Calculated properties

monoclinic Sc3NiI3 [P21/m] by r2SCAN+rVV10 → worst-axis ρ_0λ 395 ×10⁻¹⁶ Ω m²
orthorhombic AuIrLa3 [Pnma] by r2SCAN → worst-axis ρ_0λ 37.2 ×10⁻¹⁶ Ω m²
tetragonal RhMn2Hf3 [P4/mmm] by r2SCAN → worst-axis ρ_0λ 25.2 ×10⁻¹⁶ Ω m², spin polarisation of the current -15 %
monoclinic PtMnAgO6 [C2/c] by r2SCAN → worst-axis ρ_0λ 45.7 ×10⁻¹⁶ Ω m²
tetragonal Al2Ni9Hf [P4/mmm] by r2SCAN → worst-axis ρ_0λ 27.5 ×10⁻¹⁶ Ω m², spin polarisation of the current 6 %
Zr4AlC3 [P63/mmc] by r2SCAN → worst-axis ρ_0λ 90.2 ×10⁻¹⁶ Ω m²
tetragonal Ru5Mg2SiP2 [P4/mbm] by r2SCAN → worst-axis ρ_0λ 28.5 ×10⁻¹⁶ Ω m²
hexagonal Ga3In3ZnGe2 [P-62m] by r2SCAN → worst-axis ρ_0λ 11.9 ×10⁻¹⁶ Ω m²